First-principles data

compound; space group; system; method; remark; result; measured
Sr2Mn3As2O2; I4/mmm; (100) surface, 3.9 Å film; DFT-PBEsol; doubtful; density of states within about 0.2 eV of the Fermi level 0.547 states/eV per atom; -
Cd4PdNi2; I4/mmm, no. 139; -; PET-OMat-S (machine-learned potential); -; "shear modulus (Hill average) 28.90 GPa; Young's modulus (Hill average) 78.42 GPa; highest zone-centre vibration of the computed cell 183.2 cm⁻¹; Poisson's ratio (Hill average) 0.357; longitudinal speed of sound in a polycrystal 3.699 km/s; transverse speed of sound in a polycrystal 1.744 km/s"; -
SrAgIn2; Cmcm; neutral Ag vacancy, 32-atom cell, from the pure elements; DFT (r2SCAN); -; formation energy 0.94 eV; -
Al3Sc5N8; P2/m, no. 10; C on the N site (C_N) (site 2 of 4), substitution level 1/16; MACE-MPA-0 (machine-learned potential); -; substitution energy 3.42 eV; -
NiPdLaSb2; P4/nmm, no. 129; -; r²SCAN+rVV10; -; formation energy -0.89 eV/atom; -
ZrYSe3; P21/m, no. 11; -; DFT (LDA); -; density of states within about 0.2 eV of the Fermi level 0.588 states/eV per atom; -
tetragonal rutile stannic oxide; -; (101) slab, 8.0 Å slab; DFT-PBEsol; -; electron affinity 6.45 eV; SnO2 (P42/mnm): electron affinity = 4.8 eV
YPdAs; P31m; neutral As vacancy (next to 3 Pd and 6 Y), 27-atom cell, from the pure elements; DFT (LDA); doubtful: it includes the strain energy of another functional's geometry; formation energy 4.44 eV; -